r2SCAN+rVV10 gives the reaction N-H* + Hf(NMe2)4 → N-Hf(NMe2)3* + HNMe2 (Hf(NMe2)4 = tetrakis(dimethylamido)hafnium) at a full inhibitor layer of bis(dimethylamino)dimethylsilane (bound by SiMe2(NMe2)2 + H* → SiC4H12N* + C2H7N; 2.0 per nm²), less one molecule per cell, on β-Si3N4(0001) with 6.0 OH/nm² and 6.0 NH/nm² (supercell area of 1.50 nm²) (remark: not checked against measurements; an unconfirmed saddle; other bonds change too; the slab has a lower form) an E_TS − E(separated reactants) of 0.68 eV, a barrier height measured from the adsorbed state of 1.84 eV and a shift of the transition-state energy by the inhibitor, inhibited less uninhibited surface, each at its best site of 1.03 eV.

optB88-vdW//r2SCAN+rVV10 gives the reaction O-H* + Ru(acac)3 → O-Ru(acac)2* + Hacac (Ru(acac)3 = tris(acetylacetonato)ruthenium) on a-MoO3 surface (4.1 OH nm⁻²) representing the native oxide of molybdenum (supercell area of 1.46 nm²) (remark: r2SCAN+rVV10 missed its lab check on barriers; from a constrained structure, not a true saddle; one patch of a glass that a learned potential made) an E_TS − E(separated reactants) of -1.08 eV.

optB88-vdW//r2SCAN+rVV10 predicts that the reaction O-H* + Hf(NMe2)4 → O-Hf(NMe2)3* + HNMe2 (Hf(NMe2)4 = tetrakis(dimethylamido)hafnium) at a full inhibitor layer of benzenethiol (bound by PhSH + OH* → C6H5S* + H2O; 4.2 per nm²), less one molecule per cell, on amorphous HfO2 with 6.7 OH/nm² (supercell area of 1.19 nm²) (remark: not checked against measurements; a surface atom is drawn up, over an unknown barrier; from a constrained structure, not a true saddle; one patch of a glass that a learned potential made) has an E_TS − E(separated reactants) of 0.40 eV, a barrier height measured from the adsorbed state of 1.55 eV and a shift of the transition-state energy by the inhibitor, inhibited less uninhibited surface, each at its best site of 2.41 eV.

rev-vdW-DF2//r2SCAN+rVV10 predicts that the reaction O-H* + HfCl4 → O-HfCl3* + HCl at a full inhibitor layer of acetic acid (bound by AcOH + OH* → C2H3O2* + H2O; 5.4 per nm²), less one molecule per cell, on amorphous Al2O3 with 7.2 OH/nm² (supercell area of 1.11 nm²) (remark: not checked against measurements; one patch of a glass that a learned potential made; the reference layer relaxed to a lower form; the slab has a lower form) has an E_TS − E(separated reactants) of 0.48 eV, a barrier height measured from the adsorbed state of 1.91 eV, a shift of the transition-state energy by the inhibitor, inhibited less uninhibited surface, each at its best site of 1.80 eV and a ΔE_rxn (separated reactants → separated products) of -0.12 eV.

ωB97M-V//r2SCAN+rVV10 gives the reaction [C2H3O2]* + HfCpCl3 → Cl* + [C2H3O2]Hf(C5H5)Cl2 (HfCpCl3 = trichloro(cyclopentadienyl)hafnium) at a full inhibitor layer of acetic acid (bound by AcOH + OH* → C2H3O2* + H2O; 3.4 per nm²), less one molecule per cell, on amorphous SiO2 with 4.1 OH/nm² (supercell area of 1.45 nm²) (remark: not checked against measurements; an unconfirmed saddle; one patch of a glass that a learned potential made; the slab has a lower form) an E_TS − E(separated reactants) of -0.08 eV and a barrier height measured from the adsorbed state of 0.95 eV.

rev-vdW-DF2//r2SCAN+rVV10 gives the reaction Ru(EtCp)2 → C14H17Ru* + H* (by C-H scission; Ru(EtCp)2 = bis(ethylcyclopentadienyl)ruthenium) at a full inhibitor layer of acetic acid (bound by AcOH → C2H3O2* + ½ H2; 7.4 per nm²) on clean W(110) (supercell area of 1.48 nm²) (remark: not checked against measurements; from a constrained structure, not a true saddle; the inhibitors move aside, over an unknown barrier) an E_TS − E(separated reactants) of 3.38 eV, a barrier height measured from the adsorbed state of 3.88 eV and a shift of the transition-state energy by the inhibitor, inhibited less uninhibited surface, each at its best site of 6.83 eV.

HSE06-D3(BJ)//r2SCAN+rVV10 gives the reaction O-H* + Ru(tmm)(CO)3 → O-Ru(CO)3(tmm·H)* (Ru(tmm)(CO)3 = tricarbonyl(trimethylenemethane)ruthenium) at a full inhibitor layer of butylphosphonic acid (bound by BuPO3H2 + OH* → PC4H10O3* + H2O; 1.4 per nm²) on a-WO3 surface (4.1 OH nm⁻²) representing the native oxide of tungsten (supercell area of 1.46 nm²) (remark: not checked against measurements; one patch of a glass that a learned potential made) an E_TS − E(separated reactants) of -0.10 eV, a barrier height measured from the adsorbed state of 0.73 eV, a shift of the transition-state energy by the inhibitor, inhibited less uninhibited surface, each at its best site of -0.28 eV and a ΔE_rxn (separated reactants → adsorbed products) of -1.06 eV.

PBE0-D3(BJ) on r2SCAN+rVV10 geometries gives the reaction Si-O + HF → Si-F + H-O of one molecule with one Si-O bond in vitreous Zn2SiO4 (one site chosen for a low-lying TS, bond length 1.6 Å, attacked Si neighbors: 4 O, leaving O neighbors: 1 Si + 1 Zn, Si–O–Zn angle: 109°) (remark: barely checked against measurements; a learned potential made the glass; other bonds change too; probably about 0.2 eV too low, to judge by coupled cluster on molecules; the search is unsure in glasses with a metal; a higher saddle may lie on the way) a transition-state energy relative to the gas-phase molecule and pristine glass of -0.45 eV.

r2SCAN+rVV10 predicts that the reaction Si-O + NH3 → Si-NH2 + H-O of one molecule with one Si-O bond in Si27C18O45H54 model of porous organosilicate glass (SiCOH) with two methyls for every three silicon atoms (at one 1.63 Å bond in a bridge with Si–O–Si angle 138°, chosen for an energetically low product, nearest neighbours 3 O and 1 C for the attacked Si and 2 Si for the leaving O) (remark: barely checked against measurements; the glass is a bond-switching model; probably about 0.2 eV too low, to judge by coupled cluster on molecules) has a transition-state energy relative to the gas-phase molecule and pristine glass of 1.33 eV and an activation energy relative to the molecule's lowest-energy state next to the bond of 1.69 eV.

r2SCAN on r2SCAN+rVV10 geometries gives the reaction Hf-N + NH3 → Hf-NH2 + H-N of one molecule with one Hf-N bond in vitreous Hf2Si2O5N2 (at one 2.01 Å bond picked for a low transition state and for a low product, with the attacked Hf bonded to 4 O and 2 N, and the leaving N to 2 Si and 1 Hf at angles of 121° and 138° to the bond) (remark: barely checked against measurements; a learned potential made the glass; other bonds change too; probably about 0.2 eV too low, to judge by coupled cluster on molecules; the search is unsure in glasses with a metal; the attacked bond doesn't fully break; a higher saddle may lie on the way) a transition-state energy relative to the gas-phase molecule and pristine glass of 0.02 eV.

r2SCAN+rVV10 gives the reaction Si-CH3 + NH3 → Si-NH2 + CH4 of one molecule with one Si-CH3 bond in amorphous Si36N22C28H54 (SiCN:H, [H] = 39 at.%) (for one representative 1.87 Å Si–C bond, attacked Si coordinated by 2 N and 2 C, leaving C by 3 H and 1 Si, at 107°, 111° and 115° to the breaking bond) (remark: barely checked against measurements; the glass is a bond-switching model; probably about 0.2 eV too low, to judge by coupled cluster on molecules) a transition-state energy relative to the gas-phase molecule and pristine glass of 2.26 eV.

optB88-vdW//r2SCAN+rVV10 gives the reaction [C5H6O2]H* + MoO2Cl2 → [C5H6O2]MoOCl2(OH)* at a full inhibitor layer of acetylacetone (enol) (bound by Hacac → C5H7O2* + ½ H2; 2.5 per nm²) on clean Ru(0001) (supercell area of 1.57 nm²) (remark: not checked against measurements) an E_TS − E(separated reactants) of -0.92 eV and a ΔE_rxn (separated reactants → adsorbed products) of -2.11 eV.

optB88-vdW//r2SCAN+rVV10 predicts that the reaction Mo(C6H6)2 → C12H11Mo* + H* (by C-H scission, on the surface's metal atoms) at a full inhibitor layer of acetic acid (bound by AcOH → C2H3O2* + ½ H2; 5.6 per nm²) on pristine (100) surface of TiN (supercell area of 1.78 nm²) (remark: not checked against measurements; a structure isn't fully relaxed; from a constrained structure, not a true saddle) has an E_TS − E(separated reactants) of 3.89 eV and a shift of the transition-state energy by the inhibitor, inhibited less uninhibited surface, each at its best site of 3.58 eV.

r2SCAN+rVV10 predicts that the reaction MoO2Cl2 → MoO2Cl* + Cl* at a full inhibitor layer of trimethylamine (bound by NMe3 → C3H8N* + ½ H2; 3.3 per nm²), less one molecule per cell, on clean Mo(110) (supercell area of 1.54 nm²) (remark: not checked against measurements; an unconfirmed saddle; its electronic state is in doubt) has an E_TS − E(separated reactants) of -4.92 eV.

rev-vdW-DF2 on r2SCAN+rVV10 geometries gives the reaction Si-N + HF → Si-F + H-N of one molecule with one Si-N bond in hydrogenated amorphous silicon nitride (SiN:H) with 20% H (modelled as Si44N62H26) (mean over 3 typical bonds) (remark: barely checked against measurements; the glass is a bond-switching model; probably about 0.2 eV too low, to judge by coupled cluster on molecules; many such bonds gave no path; at some sites the attacked bond doesn't fully break; at some sites a higher saddle may lie on the way) a transition-state energy relative to the gas-phase molecule and pristine glass of 0.81 eV and an activation energy relative to the molecule's lowest-energy state next to the bond of 0.96 eV.

r2SCAN on r2SCAN+rVV10 geometries gives the reaction Si-CH3 + H2 → Si-H + CH4 of one molecule with one Si-CH3 bond in hydrogenated amorphous silicon carbide (SiC:H) with 42% H (modelled as Si40C44H60) (at one 1.89 Å bond picked for a low transition state, with the attacked Si bonded to 3 C and 1 Si, and the leaving C to 3 H and 1 Si at angles of 107°, 107° and 119° to the bond) (remark: barely checked against measurements; the glass is a bond-switching model; other bonds change too; probably about 0.2 eV too low, to judge by coupled cluster on molecules) a transition-state energy relative to the gas-phase molecule and pristine glass of 2.73 eV and an activation energy relative to the molecule's lowest-energy state next to the bond of 2.31 eV.

optB88-vdW//r2SCAN+rVV10 gives the reaction [C4H9O3P]H* + MoCl5 → [C4H9O3P]MoCl4* + HCl at a full inhibitor layer of butylphosphonic acid (bound by BuPO3H2 + OH* → PC4H10O3* + H2O; 4.7 per nm²), less one molecule per cell, on amorphous Ta2O5 with 4.7 OH per nm² (1.27 nm² cell) (remark: not checked against measurements; from a constrained structure, not a true saddle; one patch of a glass that a learned potential made; the products lie above the transition state; the reference layer relaxed to a lower form; the slab has a lower form) an E_TS − E(separated reactants) of -0.82 eV.

rev-vdW-DF2 on r2SCAN+rVV10 geometries predicts that the reaction Al-O + NH3 → Al-NH2 + H-O of one molecule with one Al-O bond in vitreous Zr2Al2O7 (for a representative 1.96 Å bond between the Al under attack (bound to 5 O) and the leaving-group O (bound to 1 Al and 2 Zr, at 102° and 139° to the bond)) (remark: barely checked against measurements; a learned potential made the glass; other bonds change too; probably about 0.2 eV too low, to judge by coupled cluster on molecules; the search is unsure in glasses with a metal; the attacked bond doesn't fully break) has a transition-state energy relative to the gas-phase molecule and pristine glass of 2.61 eV and an activation energy relative to the molecule's lowest-energy state next to the bond of 1.29 eV.

optB88-vdW//r2SCAN+rVV10 gives the reaction Ru(EtCp)2 → Ru(EtCp)* + EtCp* (Ru(EtCp)2 = bis(ethylcyclopentadienyl)ruthenium) at a full inhibitor layer of acetylacetone (enol) (bound by Hacac → C5H7O2* + ½ H2; 2.7 per nm²) on clean Co(0001) (supercell area of 1.47 nm²) (remark: not checked against measurements; from a constrained structure, not a true saddle) an E_TS − E(separated reactants) of 4.09 eV, a barrier height measured from the adsorbed state of 5.04 eV and a shift of the transition-state energy by the inhibitor, inhibited less uninhibited surface, each at its best site of 4.54 eV.

PBE0-D3(BJ) on r2SCAN+rVV10 geometries predicts that the reaction Si-O + H2O → Si-OH + H-O of one molecule with one Si-O bond in non-crystalline SiOₓ of composition x = 1.5 (Si44O66 cell) (attack on Si bonded to 3 O and 1 Si, at one 1.64 Å bond chosen for a low-energy TS, the leaving O linking 2 Si at 141°) (remark: barely checked against measurements; the glass is a bond-switching model; probably about 0.2 eV too low, to judge by coupled cluster on molecules) has a transition-state energy relative to the gas-phase molecule and pristine glass of 0.53 eV and an activation energy relative to the molecule's lowest-energy state next to the bond of 0.89 eV.

optB88-vdW//r2SCAN+rVV10 gives the reaction HfCl4 → HfCl3* + Cl* at a full inhibitor layer of bis(dimethylamino)dimethylsilane (bound by SiMe2(NMe2)2 → SiC6H17N2* + ½ H2; 1.2 per nm²), less one molecule per cell, on bare Pt(111) (1.67 nm² cell) (remark: not checked against measurements; an unconfirmed saddle) an E_TS − E(separated reactants) of -1.74 eV, a barrier height measured from the adsorbed state of 0.35 eV and a shift of the transition-state energy by the inhibitor, inhibited less uninhibited surface, each at its best site of -0.51 eV.

rev-vdW-DF2 on r2SCAN+rVV10 geometries gives the reaction Si-CH3 + H2O → Si-OH + CH4 of one molecule with one Si-CH3 bond in OSG network (SiCOH) of composition Si30C10O55H30 with a third as many CH3 groups as silicon atoms (for one 1.83 Å Si–C bond selected for low product energy, attacked Si coordinated by 3 O and 1 C, leaving C by 3 H and 1 Si, at 109°, 112° and 113° to the breaking bond) (remark: barely checked against measurements; the glass is a bond-switching model; probably about 0.2 eV too low, to judge by coupled cluster on molecules) a transition-state energy relative to the gas-phase molecule and pristine glass of 1.46 eV and an activation energy relative to the molecule's lowest-energy state next to the bond of 1.49 eV.

r2SCAN+rVV10 predicts that the reaction Si-N + HBr → Si-Br + H-N of one molecule with one Si-N bond in amorphous Si2N2O (at one 1.87 Å bond picked for a low product, with the attacked Si bonded to 1 O and 3 N, and the leaving N to 3 Si at angles of 89° and 153° to the bond) (remark: barely checked against measurements; a learned potential made the glass; probably about 0.2 eV too low, to judge by coupled cluster on molecules) has a transition-state energy relative to the gas-phase molecule and pristine glass of 1.74 eV and an activation energy relative to the molecule's lowest-energy state next to the bond of 1.31 eV.

r2SCAN on r2SCAN+rVV10 geometries predicts that the reaction Si-Si + HF → Si-F + H-Si of one molecule with one Si-Si bond in a-Si:H with C_H = 10 at.% (simulation cell: H12Si108) (one bond picked for low E_TS, r = 2.45 Å, attacked Si coordination: 4 Si, leaving Si coordination: 4 Si at 102°/114°/118° to the bond) (remark: barely checked against measurements; a learned potential made the glass; other bonds change too; some cells of the glass have a lower form; probably about 0.2 eV too low, to judge by coupled cluster on molecules; the highest of 4 saddles; a higher saddle may lie on the way) has a transition-state energy relative to the gas-phase molecule and pristine glass of 0.73 eV.